Computed values

compound, space group, case, method, E_surf [J m-2]
orthorhombic CsZr4Si4Te4 (010), Cmmm, terminated at a different atomic plane, r2SCAN, 0.35